DFT results

With r2SCAN+rVV10 with HSE06 band edges, we obtain for orthorhombic InS(010)/cubic ZnSe(110) a valence offset (film less substrate) of 0.210 eV and a conduction offset (film less substrate) of -0.244 eV. Calculations on face-centered cubic Pd(100) grown on orthorhombic Bi2GeO5(110) with r2SCAN+rVV10 (remark: this method failed a lab check: work of separation) yield a work of separation of 1.26 J/m². Calculations on the In0.1875Al0.125Ga0.6875As/In0.6875Al0.125Ga0.1875As0.5P0.5 interface, pseudomorphic on GaAs(001) with HSE06 + spin-orbit coupling yield an electron barrier from the first layer into the second of -0.0869 eV, a hole barrier from the first layer into the second of 0.131 eV, a calculated first layer's gap of 1.23 eV and a calculated second layer's gap of 1.27 eV. Calculations on B2 NdZn(100) grown on pyrite CuS2(100) with r2SCAN+rVV10 yield a work of separation of 5.09 J/m², a shortest distance across of 2.39 Å and a contact potential of -2.26 eV.